Relaxed structures from a DFT study of these cases:
- F on N's site with added H near the interface of Si3N4 on the polar faces of GaN
- F on N's site near the interface of Si3N4 on the polar faces of GaN

They can include metastable forms and reference structures, such as a clean host or a free molecule. Learned potentials proposed many of the starting structures, and made any amorphous part.

A periodic cell (FGa75H21N145Si50, charge +2), relaxed in r2SCAN:
292
Lattice="11.4786 0 0 -0.4415 11.4701 0 -0.2932 -0.2245 23.9293" pbc="T T T"
H 7.237 10.293 0.03
N 10.157 1.232 0.446
N 0.031 6.63 0.549
N 9.182 4.404 0.692
N 1.683 0.434 0.848
N 6.991 1.967 0.806
N 3.837 2.714 0.842
N 0.76 3.566 0.84
N 6.13 4.982 0.768
N 2.166 8.858 0.832
N 10.536 9.634 0.787
N 4.301 11.092 0.784
N 3.055 5.777 0.875
N 8.302 7.356 0.937
N 5.265 8.081 0.901
N 7.414 10.402 1.018
Ga 8.738 2.499 1.243
Ga 10.133 7.839 1.346
Ga 9.229 10.974 1.309
Ga 6.526 0.274 1.442
Ga 3.372 0.902 1.45
Ga 0.399 1.68 1.354
Ga 5.688 3.173 1.404
Ga 10.95 4.876 1.416
Ga 4.752 6.263 1.408
Ga 1.782 7.031 1.36
Ga 0.839 10.183 1.378
Ga 2.58 4.084 1.46
Ga 7.844 5.56 1.46
Ga 3.915 9.34 1.488
Ga 6.998 8.614 1.565
N 0.352 1.744 3.339
N 8.794 2.506 3.273
N 10.965 4.834 3.343
N 10.101 7.848 3.322
N 9.217 10.94 3.299
N 6.53 0.199 3.404
N 3.471 0.95 3.406
N 5.65 3.263 3.371
N 2.567 4.003 3.409
N 7.873 5.552 3.392
N 4.812 6.32 3.388
N 1.689 7.093 3.355
N 3.906 9.367 3.414
N 0.812 10.125 3.362
N 7.001 8.614 3.478
Ga 7.01 1.999 3.946
Ga 1.679 0.453 3.973
Ga 10.089 1.24 3.981
Ga 3.896 2.735 4.018
Ga 0.8 3.51 3.988
Ga 9.211 4.266 3.971
Ga 6.095 5.03 4.009
Ga 3.02 5.808 3.968
Ga -0.052 6.602 4.007
Ga 8.349 7.336 4.014
Ga 5.221 8.085 4.048
Ga 2.118 8.865 4.011
Ga 10.529 9.652 3.962
Ga 7.454 10.435 3.994
Ga 4.34 11.16 4.046
N 7.004 1.991 5.931
N 9.215 4.274 5.938
N 3.018 5.807 5.947
N 10.527 9.654 5.939
N 1.684 0.461 5.958
N 10.091 1.226 5.957
N 3.896 2.745 5.977
N 0.804 3.514 5.955
N 6.106 5.033 5.965
N -0.067 6.584 5.97
N 8.339 7.347 5.991
N 5.217 8.099 5.996
N 2.125 8.879 5.971
N 7.45 10.423 5.962
N 4.339 11.163 6
Ga 7.875 5.532 6.528
Ga 6.983 8.645 6.54
Ga 6.552 0.217 6.585
Ga 3.441 0.969 6.607
Ga 0.378 1.735 6.61
Ga 8.76 2.489 6.573
Ga 5.665 3.24 6.576
Ga 2.572 4.025 6.585
Ga 10.979 4.788 6.581
Ga 4.775 6.301 6.584
Ga 1.715 7.089 6.581
Ga 10.121 7.887 6.568
Ga 3.885 9.38 6.599
Ga 0.81 10.16 6.605
Ga 9.214 10.919 6.595
N 8.756 2.502 8.54
N 5.661 3.238 8.54
N 10.987 4.796 8.55
N 7.871 5.558 8.511
N 4.782 6.293 8.546
N 1.712 7.094 8.535
N 6.986 8.637 8.537
N 6.545 0.197 8.562
N 3.443 0.969 8.572
N 0.386 1.732 8.595
N 2.572 4.022 8.554
N 10.104 7.911 8.577
N 3.887 9.362 8.55
N 0.811 10.152 8.591
N 9.211 10.915 8.57
Ga 8.325 7.354 8.862
Ga 9.21 4.293 9.115
Ga 6.104 5.013 9.133
Ga -0.047 6.596 9.123
Ga 5.212 8.084 9.122
Ga 10.088 1.234 9.185
Ga 6.989 1.985 9.173
Ga 3.888 2.751 9.202
Ga 0.834 3.513 9.233
Ga 3.005 5.798 9.184
Ga 2.128 8.866 9.21
Ga 7.446 10.418 9.172
Ga 4.313 11.148 9.165
Ga 1.706 0.45 9.269
Ga 10.545 9.705 9.269
F 8.309 7.37 11.015
N 10.066 1.244 11.131
N 9.193 4.358 11.05
N 6.114 4.983 11.096
N 3.005 5.797 11.138
N -0.056 6.637 11.054
N 5.237 8.045 11.069
N 4.281 11.096 11.109
N 6.996 1.974 11.151
N 3.884 2.76 11.163
N 0.82 3.535 11.237
N 2.136 8.834 11.177
N 7.449 10.401 11.155
N 1.722 0.443 11.258
N 10.558 9.783 11.318
Ga 6.466 0.189 11.716
Ga 8.782 2.548 11.698
Ga 10.965 4.866 11.667
Ga 4.778 6.25 11.716
Ga 5.638 3.191 11.784
Ga 7.792 5.405 11.81
Ga 1.711 7.044 11.823
Ga 10.371 7.994 11.836
Ga 6.83 8.75 11.788
Ga 3.906 9.299 11.755
Ga 3.49 0.973 11.864
Ga 0.354 1.719 11.857
Ga 2.596 4.047 11.933
Ga 9.13 11.03 11.914
Ga 0.982 10.15 12.032
H 3.762 1.11 13.44
H 0.204 1.504 13.388
N 6.119 -0.017 13.544
N 8.955 2.955 13.544
N 10.816 5.194 13.593
N 8.119 5.774 13.616
N 5.03 6.076 13.596
N 10.011 7.807 13.636
N 6.99 8.235 13.561
N 1.405 7.132 13.734
N 4.069 8.67 13.735
N 2.946 4.274 13.798
N 9.042 -0.013 13.933
N 5.577 3.12 13.856
H 0.005 4.52 14.017
N 1.577 9.817 13.955
H 6.547 3.362 14.088
Si 9.188 4.562 14.1
H 4.28 9.6 14.132
Si 8.413 7.419 14.154
Si 5.485 7.58 14.209
Si -0.191 6.81 14.3
Si 4.551 4.628 14.365
H 0.455 2.641 14.468
Si 2.391 8.336 14.492
H 9.343 10.972 14.499
Si 5.593 1.311 14.584
Si 6.972 11.18 14.63
Si 8.843 1.72 14.718
N 0.551 3.396 15.15
N 7.262 1.374 15.269
Si 2.177 3.896 15.276
Si 0.898 10.595 15.257
N 1.522 0.801 15.5
N 10.672 10.634 15.672
N 3.376 2.728 15.838
N 9.21 4.323 15.757
N 8.474 7.849 15.845
N 4.659 0.442 15.897
N 10.103 1.83 15.906
N 5.703 7.641 15.902
N 6.597 10.16 15.917
N -0.385 6.777 16.023
N 4.714 4.822 16.085
Si 10.623 3.448 16.191
N 2.812 8.032 16.163
Si -0.1 0.793 16.29
Si 3.021 1.169 16.281
H 9.042 5.1 16.385
N 1.955 5.251 16.394
Si 7.045 8.581 16.454
Si 9.806 7.575 16.911
Si 4.38 7.916 16.908
N 1.291 10.011 16.887
Si 5.277 10.854 16.927
Si 4.542 3.33 16.987
H 6.437 2.06 17.077
Si 3.45 5.384 17.207
Si 0.508 5.737 17.173
Si -0.362 10.185 17.3
N 4.252 9.565 17.524
N 11.082 4.2 17.623
Si 2.514 9.159 17.613
N 5.696 2.347 17.72
H 6.816 6.03 17.84
N 2.592 1.345 17.924
N 10.3 8.906 17.939
N -0.141 0.304 18.001
N 9.398 6.419 18.088
N 4.07 6.688 18.1
N 6.853 0.108 18.17
N 3.494 3.99 18.193
N 7.092 8.756 18.155
H 2.059 0.599 18.346
N 0.607 6.743 18.592
H 8.723 2.133 18.707
Si 7.927 5.976 18.804
Si 2.674 2.72 18.942
Si 7.375 10.352 18.888
N 9.652 2.194 19.116
Si 10.065 3.874 19.068
Si 5.909 1.263 19.16
N 8.361 4.413 19.343
N 2.11 8.843 19.337
Si 10.366 0.674 19.426
Si 10.568 6.501 19.381
N 8.983 10.663 19.502
Si 6.505 8.114 19.73
Si 10.11 9.287 19.651
Si 4.282 6.265 19.834
N 4.978 -0.081 19.952
N 1.304 3.019 19.97
Si 1.609 7.261 19.951
N 3.828 2.284 20.111
N 10.935 4.969 20.081
N 5.431 4.889 20.166
N 2.569 5.851 20.271
N 7.501 6.849 20.252
N 9.898 7.761 20.319
N 4.896 7.913 20.273
N 6.644 9.744 20.321
N 6.408 2.46 20.373
Si 7.12 4.025 20.445
N 2.144 0.313 20.506
Si 1.133 4.645 20.621
N -0.026 9.881 20.596
Si 1.72 10.058 20.588
Si 3.778 0.727 20.799
Si 4.901 3.356 20.76
Si 4.782 9.725 20.81
N 10.991 0.927 21.138
Si 1.132 1.589 21.06
H -0.387 10.692 21.116
Si 8.696 7.364 21.479
H 0.166 8.227 21.524
N 0.706 7.362 21.564
N 3.138 9.869 21.68
Si 7.262 10.087 21.924
N 8.364 0.279 22.145
N 7.364 4.296 22.181
N 0.779 4.825 22.329
N 8.207 8.739 22.328
N 4.517 3.631 22.416
N 9.549 6.02 22.368
N 5.531 10.138 22.41
H 7.559 0.825 22.475
N 4.079 0.933 22.475
Si 9.802 1.254 22.499
N 1.675 2.293 22.543
N 10.12 3.029 22.523
H 5.493 6.118 22.566
Si -0.161 6.233 22.652
Si 8.969 4.391 22.841
Si 5.786 4.721 22.945
Si 3.428 2.4 23.048
Si 0.381 3.347 23.046
Si 4.052 10.822 22.962
H 1.931 8.632 23.739
H 10.169 9.39 23.695
H 5.016 7.914 23.81
H 7.953 7.287 23.855

A periodic cell (FGa75H21N145Si50), relaxed in r2SCAN:
292
Lattice="11.4786 0 0 -0.4415 11.4701 0 -0.2932 -0.2245 23.9293" pbc="T T T"
H 7.259 10.298 0.024
N 10.169 1.233 0.446
N 0.044 6.63 0.543
N 9.192 4.405 0.688
N 1.699 0.435 0.839
N 7.003 1.967 0.805
N 3.85 2.714 0.844
N 0.773 3.568 0.838
N 6.143 4.98 0.769
N 2.184 8.858 0.83
N 10.551 9.638 0.783
N 4.315 11.09 0.786
N 3.075 5.777 0.866
N 8.316 7.356 0.93
N 5.279 8.078 0.901
N 7.429 10.403 1.013
Ga 8.748 2.502 1.259
Ga 10.147 7.841 1.349
Ga 9.242 10.974 1.32
Ga 0.414 1.68 1.36
Ga 5.703 3.174 1.418
Ga 10.959 4.875 1.42
Ga 4.767 6.262 1.425
Ga 1.799 7.03 1.362
Ga 0.856 10.184 1.382
Ga 6.542 0.273 1.454
Ga 3.385 0.902 1.459
Ga 2.595 4.088 1.468
Ga 7.857 5.562 1.466
Ga 3.933 9.337 1.5
Ga 7.012 8.615 1.567
N 0.369 1.743 3.337
N 8.809 2.51 3.277
N 10.978 4.831 3.339
N 1.713 7.091 3.347
N 10.122 7.849 3.311
N 9.231 10.943 3.298
N 6.55 0.197 3.408
N 3.49 0.951 3.408
N 5.67 3.266 3.379
N 2.584 4.006 3.411
N 7.889 5.553 3.386
N 4.835 6.319 3.396
N 3.93 9.363 3.419
N 0.834 10.126 3.355
N 7.019 8.614 3.47
Ga 1.696 0.453 3.987
Ga 10.104 1.241 3.995
Ga 7.026 1.998 3.967
Ga 3.915 2.738 4.033
Ga 0.816 3.511 4
Ga 9.222 4.274 3.995
Ga 6.123 5.035 4.04
Ga 3.043 5.809 3.989
Ga -0.031 6.6 4.007
Ga 8.367 7.337 4.024
Ga 2.138 8.864 4.02
Ga 10.548 9.654 3.966
Ga 7.471 10.425 4.02
Ga 5.251 8.085 4.076
Ga 4.359 11.159 4.06
N 7.021 1.987 5.938
N 9.224 4.284 5.949
N -0.037 6.575 5.947
N 10.549 9.663 5.919
N 1.702 0.464 5.957
N 10.104 1.23 5.96
N 3.917 2.748 5.982
N 0.823 3.513 5.955
N 6.144 5.04 5.987
N 3.048 5.807 5.954
N 8.369 7.35 5.963
N 5.257 8.098 6.015
N 2.149 8.879 5.968
N 7.469 10.408 5.975
N 4.358 11.162 6.002
Ga 6.574 0.207 6.605
Ga 3.459 0.968 6.62
Ga 0.393 1.735 6.625
Ga 8.774 2.498 6.593
Ga 5.689 3.247 6.599
Ga 2.59 4.027 6.602
Ga 10.993 4.792 6.593
Ga 7.91 5.576 6.611
Ga 4.806 6.302 6.622
Ga 1.733 7.088 6.59
Ga 10.14 7.885 6.569
Ga 7.039 8.615 6.62
Ga 3.913 9.372 6.617
Ga 0.827 10.157 6.617
Ga 9.234 10.913 6.611
N 8.763 2.503 8.548
N 5.677 3.24 8.55
N 10.998 4.792 8.547
N 1.751 7.091 8.529
N 10.207 7.931 8.487
N 6.557 0.191 8.569
N 3.456 0.969 8.573
N 0.397 1.732 8.599
N 2.583 4.022 8.561
N 7.915 5.62 8.56
N 4.811 6.29 8.575
N 7.05 8.607 8.58
N 3.912 9.358 8.555
N 0.843 10.165 8.584
N 9.23 10.913 8.573
Ga 9.208 4.312 9.132
Ga -0.018 6.603 9.131
Ga 10.094 1.231 9.194
Ga 6.996 1.977 9.191
Ga 3.897 2.75 9.214
Ga 0.836 3.518 9.245
Ga 6.149 5.017 9.18
Ga 3.026 5.801 9.204
Ga 8.487 7.419 9.245
Ga 5.253 8.087 9.164
Ga 2.145 8.865 9.219
Ga 7.462 10.398 9.185
Ga 4.322 11.143 9.178
Ga 1.717 0.45 9.287
Ga 10.578 9.694 9.287
F 7.319 6.952 10.935
N -0.053 6.631 11.044
N 10.053 1.234 11.135
N 9.163 4.328 11.066
N 6.016 4.853 11.138
N 2.98 5.798 11.149
N 5.14 8.086 11.104
N 4.257 11.102 11.119
N 6.978 1.942 11.166
N 3.827 2.723 11.168
N 0.795 3.53 11.242
N 2.103 8.843 11.176
N 7.423 10.397 11.162
N 1.701 0.43 11.27
N 10.58 9.781 11.319
Ga 10.938 4.89 11.646
Ga 9.96 7.906 11.564
Ga 6.454 0.156 11.72
Ga 8.768 2.527 11.706
Ga 4.759 6.243 11.707
Ga 5.581 3.121 11.789
Ga 7.712 5.324 11.84
Ga 1.65 7.059 11.811
Ga 6.844 8.694 11.759
Ga 3.855 9.309 11.768
Ga 3.453 0.95 11.873
Ga 0.339 1.711 11.853
Ga 2.571 4.052 11.922
Ga 9.144 10.981 11.868
Ga 0.898 10.107 12.019
H 0.187 1.523 13.392
H 3.767 1.103 13.454
N 9.974 7.812 13.546
N 6.096 -0.03 13.553
N 8.932 2.947 13.557
N 10.785 5.199 13.582
N 8.076 5.757 13.637
N 5.013 6.077 13.6
N 6.965 8.253 13.576
N 1.391 7.124 13.736
N 2.938 4.26 13.797
N 4.042 8.665 13.759
N 9.02 -0.013 13.938
N 5.553 3.096 13.872
H -0.011 4.545 13.997
N 1.566 9.81 13.967
H 6.53 3.338 14.076
Si 9.166 4.563 14.096
Si 8.406 7.424 14.113
Si -0.24 6.853 14.225
Si 5.471 7.585 14.2
H 4.251 9.596 14.152
H 0.434 2.655 14.447
Si 4.542 4.625 14.355
Si 2.368 8.325 14.49
H 9.32 10.96 14.485
Si 5.574 1.301 14.579
Si 6.956 11.168 14.624
Si 8.824 1.705 14.718
N 0.54 3.392 15.15
N 7.242 1.361 15.278
Si 2.165 3.893 15.268
Si 0.89 10.591 15.256
N 1.511 0.799 15.508
N 10.665 10.635 15.679
N 9.199 4.321 15.759
N 8.466 7.856 15.828
N 4.643 0.438 15.909
N 10.087 1.828 15.914
N 3.357 2.725 15.852
N 5.689 7.634 15.905
N 6.583 10.158 15.924
N -0.399 6.795 15.989
N 4.703 4.816 16.084
Si 10.611 3.45 16.179
N 2.795 8.028 16.178
Si -0.111 0.795 16.283
Si 3.009 1.164 16.286
H 9.049 5.114 16.37
N 1.949 5.247 16.392
Si 7.036 8.573 16.437
Si 9.798 7.582 16.882
Si 4.369 7.913 16.904
N 1.286 10.023 16.9
Si 5.266 10.848 16.922
Si 4.531 3.326 16.982
H 6.416 2.046 17.061
Si 0.495 5.757 17.135
Si 3.442 5.38 17.202
Si -0.367 10.19 17.301
N 4.246 9.561 17.533
N 11.074 4.207 17.611
Si 2.506 9.156 17.605
N 5.69 2.345 17.718
H 6.808 6.033 17.837
N 2.588 1.339 17.934
N 10.293 8.908 17.935
N -0.149 0.309 18.005
N 9.393 6.429 18.075
N 4.065 6.681 18.101
N 7.089 8.753 18.149
N 6.852 0.106 18.17
N 3.491 3.989 18.198
H 2.046 0.597 18.351
N 0.603 6.747 18.576
H 8.74 2.134 18.669
Si 7.926 5.981 18.791
Si 2.669 2.719 18.941
Si 7.373 10.348 18.879
N 9.647 2.199 19.123
Si 10.065 3.88 19.052
Si 5.915 1.263 19.151
N 8.357 4.417 19.334
N 2.109 8.84 19.339
Si 10.363 0.677 19.423
Si 10.566 6.506 19.36
N 8.978 10.664 19.505
Si 10.108 9.287 19.642
Si 6.504 8.113 19.72
Si 4.277 6.264 19.825
Si 1.603 7.259 19.938
N 4.978 -0.075 19.953
N 1.294 3.017 19.967
N 3.811 2.292 20.127
N 10.93 4.975 20.072
N 5.429 4.891 20.167
N 7.501 6.849 20.246
N 2.562 5.85 20.267
N 9.899 7.76 20.312
N 4.896 7.912 20.272
N 6.642 9.743 20.316
N 6.403 2.464 20.366
Si 7.119 4.029 20.438
N 2.144 0.31 20.515
Si 1.124 4.646 20.612
N -0.028 9.881 20.593
Si 1.719 10.054 20.588
Si 3.778 0.731 20.802
Si 4.899 3.358 20.758
Si 4.782 9.726 20.806
N 10.991 0.927 21.14
Si 1.132 1.59 21.06
H -0.389 10.694 21.11
Si 8.698 7.362 21.47
H 0.164 8.225 21.518
N 0.706 7.362 21.559
N 3.141 9.869 21.68
Si 7.264 10.086 21.917
N 8.368 0.277 22.152
N 7.37 4.293 22.175
N 0.777 4.825 22.321
N 8.21 8.738 22.318
N 4.525 3.629 22.418
N 9.552 6.021 22.365
N 5.535 10.138 22.405
H 7.568 0.814 22.51
N 4.084 0.932 22.477
Si 9.808 1.253 22.505
N 1.682 2.296 22.54
N 10.128 3.029 22.522
H 5.503 6.113 22.566
Si -0.157 6.234 22.65
Si 8.975 4.391 22.84
Si 5.794 4.716 22.949
Si 0.388 3.349 23.046
Si 4.058 10.82 22.965
Si 3.436 2.4 23.052
H 1.954 8.633 23.738
H 10.185 9.398 23.692
H 7.966 7.285 23.849
H 5.024 7.906 23.81

A periodic cell (FGa75H21N145Si50, charge +2), relaxed in HSE06:
292
Lattice="11.4786 0 0 -0.4415 11.4701 0 -0.2932 -0.2245 23.9293" pbc="T T T"
H 7.242 10.289 0.03
N 10.16 1.232 0.446
N 0.029 6.631 0.542
N 9.184 4.406 0.688
N 6.994 1.967 0.826
N 3.839 2.715 0.838
N 0.762 3.567 0.835
N 6.131 4.983 0.764
N 2.166 8.859 0.839
N 10.537 9.636 0.796
N 4.304 11.089 0.777
N 1.685 0.434 0.868
N 3.055 5.778 0.896
N 8.305 7.358 0.939
N 5.267 8.081 0.908
N 7.416 10.401 1.017
Ga 8.741 2.501 1.244
Ga 9.229 10.974 1.312
Ga 6.528 0.27 1.444
Ga 3.378 0.903 1.448
Ga 0.401 1.684 1.355
Ga 5.689 3.176 1.403
Ga 10.953 4.877 1.41
Ga 4.755 6.263 1.412
Ga 1.779 7.033 1.362
Ga 10.134 7.84 1.351
Ga 0.839 10.183 1.388
Ga 2.581 4.081 1.461
Ga 7.846 5.562 1.456
Ga 3.916 9.34 1.491
Ga 7 8.614 1.57
N 0.352 1.745 3.34
N 8.797 2.507 3.274
N 10.966 4.835 3.339
N 10.103 7.848 3.326
N 9.218 10.941 3.303
N 6.531 0.197 3.406
N 3.475 0.949 3.406
N 5.651 3.264 3.372
N 2.567 4.001 3.411
N 7.875 5.552 3.39
N 4.815 6.32 3.392
N 1.689 7.093 3.357
N 3.907 9.367 3.416
N 0.812 10.124 3.369
N 7.003 8.614 3.483
Ga 7.011 1.999 3.941
Ga 1.681 0.455 3.97
Ga 10.091 1.24 3.983
Ga 3.898 2.735 4.018
Ga 0.801 3.511 3.988
Ga 9.213 4.266 3.969
Ga 6.097 5.03 4.009
Ga 3.021 5.807 3.965
Ga -0.051 6.601 4.008
Ga 8.351 7.335 4.017
Ga 5.222 8.085 4.049
Ga 2.119 8.864 4.014
Ga 10.529 9.652 3.966
Ga 7.455 10.435 3.997
Ga 4.342 11.16 4.048
N 7.006 1.991 5.93
N 9.216 4.273 5.937
N 3.019 5.807 5.946
N 10.527 9.653 5.942
N 1.685 0.461 5.958
N 10.091 1.225 5.959
N 3.897 2.744 5.977
N 0.805 3.514 5.955
N 6.108 5.032 5.965
N -0.066 6.583 5.97
N 8.34 7.346 5.995
N 5.218 8.099 5.997
N 2.126 8.878 5.973
N 7.452 10.422 5.965
N 4.341 11.162 6.002
Ga 7.876 5.53 6.528
Ga 6.983 8.645 6.54
Ga 6.553 0.217 6.585
Ga 3.442 0.968 6.606
Ga 0.379 1.734 6.608
Ga 8.761 2.489 6.572
Ga 5.666 3.239 6.574
Ga 2.574 4.025 6.583
Ga 10.98 4.787 6.581
Ga 4.776 6.3 6.583
Ga 1.717 7.087 6.58
Ga 10.123 7.887 6.569
Ga 3.886 9.379 6.6
Ga 0.811 10.16 6.604
Ga 9.215 10.919 6.597
N 8.756 2.501 8.54
N 5.663 3.238 8.539
N 7.872 5.557 8.512
N 4.784 6.292 8.547
N 1.713 7.092 8.536
N 6.987 8.636 8.538
N 6.547 0.197 8.563
N 3.445 0.967 8.572
N 0.386 1.731 8.594
N 2.573 4.022 8.553
N 10.987 4.796 8.55
N 10.105 7.909 8.577
N 3.888 9.361 8.552
N 0.811 10.15 8.59
N 9.211 10.913 8.572
Ga 8.326 7.353 8.853
Ga 9.211 4.292 9.115
Ga 6.105 5.011 9.133
Ga -0.047 6.595 9.123
Ga 5.213 8.083 9.123
Ga 10.089 1.234 9.182
Ga 6.989 1.984 9.173
Ga 3.889 2.75 9.199
Ga 0.835 3.514 9.229
Ga 3.007 5.797 9.184
Ga 2.128 8.864 9.208
Ga 7.446 10.417 9.173
Ga 4.316 11.146 9.165
Ga 1.707 0.449 9.265
Ga 10.546 9.703 9.269
F 8.303 7.368 11.015
N 10.066 1.243 11.129
N 9.194 4.355 11.051
N 6.116 4.979 11.097
N 3.007 5.797 11.138
N -0.057 6.636 11.056
N 5.238 8.043 11.072
N 4.285 11.091 11.11
N 6.996 1.974 11.151
N 3.885 2.758 11.161
N 0.822 3.537 11.232
N 2.135 8.833 11.176
N 7.447 10.398 11.16
N 1.722 0.44 11.252
N 10.558 9.779 11.321
Ga 6.466 0.19 11.718
Ga 8.783 2.546 11.697
Ga 10.966 4.864 11.666
Ga 4.78 6.246 11.718
Ga 0.357 1.72 11.846
Ga 5.637 3.188 11.783
Ga 7.793 5.398 11.812
Ga 1.711 7.044 11.822
Ga 10.376 7.993 11.842
Ga 6.828 8.748 11.793
Ga 3.904 9.294 11.751
Ga 3.49 0.969 11.857
Ga 2.598 4.047 11.929
Ga 9.131 11.03 11.911
Ga 0.982 10.151 12.028
H 3.746 1.103 13.438
H 0.209 1.509 13.384
N 6.125 0.001 13.548
N 8.955 2.955 13.542
N 10.82 5.189 13.594
N 8.123 5.768 13.616
N 5.034 6.067 13.598
N 10.006 7.797 13.637
N 6.987 8.225 13.563
N 1.397 7.139 13.732
N 4.065 8.662 13.733
N 2.943 4.277 13.799
N 9.042 -0.005 13.937
N 5.573 3.114 13.863
H 0.005 4.518 14.02
N 1.576 9.818 13.954
H 6.541 3.362 14.092
Si 9.194 4.56 14.097
H 4.279 9.588 14.132
Si 8.41 7.41 14.158
Si 5.482 7.572 14.208
Si -0.196 6.807 14.299
Si 4.545 4.622 14.369
H 0.464 2.638 14.481
Si 2.388 8.339 14.492
H 9.341 10.983 14.503
Si 5.605 1.323 14.594
Si 6.973 11.191 14.635
Si 8.85 1.725 14.721
N 0.557 3.397 15.156
N 7.27 1.38 15.277
Si 2.18 3.905 15.281
Si 0.904 10.598 15.258
N 1.529 0.802 15.503
N 10.68 10.642 15.67
N 3.378 2.737 15.837
N 9.216 4.319 15.753
N 8.47 7.847 15.846
N 4.665 0.457 15.897
N 10.114 1.833 15.902
N 5.701 7.643 15.9
N 6.597 10.165 15.916
N -0.391 6.774 16.021
N 4.704 4.825 16.088
Si 10.628 3.451 16.189
N 2.813 8.036 16.163
Si -0.09 0.797 16.288
Si 3.027 1.177 16.281
H 9.046 5.093 16.382
N 1.95 5.254 16.4
Si 7.042 8.585 16.449
Si 9.806 7.575 16.911
Si 4.381 7.921 16.905
N 1.291 10.013 16.885
Si 5.279 10.86 16.925
Si 4.536 3.334 16.99
H 6.426 2.054 17.078
Si 3.444 5.389 17.209
Si 0.498 5.739 17.173
Si -0.361 10.189 17.298
N 4.249 9.57 17.513
N 11.077 4.207 17.622
Si 2.515 9.159 17.605
N 5.686 2.345 17.718
H 6.816 6.041 17.845
N 2.59 1.356 17.919
N 10.299 8.908 17.932
N -0.138 0.306 17.998
N 9.402 6.419 18.089
N 4.068 6.694 18.098
N 6.842 0.113 18.17
N 3.496 3.997 18.198
N 7.088 8.763 18.152
H 2.057 0.611 18.34
N 0.604 6.747 18.587
H 8.716 2.146 18.753
Si 7.931 5.983 18.806
Si 2.681 2.722 18.945
Si 7.37 10.36 18.882
N 9.662 2.204 19.113
Si 10.067 3.884 19.065
Si 5.893 1.273 19.159
N 8.364 4.421 19.347
N 2.114 8.843 19.329
Si 10.371 0.679 19.422
Si 10.571 6.508 19.383
N 8.982 10.67 19.49
Si 10.108 9.293 19.639
Si 6.506 8.119 19.724
Si 4.282 6.271 19.828
Si 1.607 7.263 19.941
N 4.981 -0.081 19.951
N 1.316 3.027 19.974
N 3.843 2.275 20.102
N 10.941 4.975 20.079
N 5.431 4.896 20.175
N 2.569 5.858 20.266
N 7.501 6.854 20.25
N 9.893 7.77 20.315
N 4.898 7.92 20.265
N 6.645 9.748 20.317
N 6.41 2.473 20.365
Si 7.116 4.04 20.444
N 2.143 0.318 20.498
Si 1.137 4.655 20.619
N -0.023 9.887 20.578
Si 1.722 10.062 20.573
Si 3.778 0.719 20.8
Si 4.905 3.355 20.759
Si 4.785 9.733 20.803
N 10.996 0.93 21.137
Si 1.136 1.596 21.056
H -0.381 10.696 21.098
N 0.696 7.358 21.544
Si 8.693 7.368 21.474
H 0.151 8.219 21.495
N 3.142 9.885 21.665
Si 7.265 10.087 21.918
N 8.374 0.274 22.149
N 7.364 4.3 22.178
N 0.779 4.827 22.325
N 8.201 8.736 22.326
N 4.518 3.626 22.413
N 9.547 6.022 22.362
N 5.533 10.141 22.4
H 7.567 0.825 22.457
N 4.075 0.933 22.474
Si 9.809 1.253 22.503
N 1.677 2.297 22.541
N 10.123 3.028 22.525
H 5.484 6.114 22.564
Si -0.167 6.231 22.642
Si 8.971 4.393 22.839
Si 5.785 4.718 22.939
Si 3.428 2.401 23.045
Si 0.38 3.349 23.041
Si 4.056 10.824 22.954
H 1.929 8.637 23.748
H 10.172 9.392 23.706
H 5.02 7.913 23.82
H 7.96 7.295 23.859
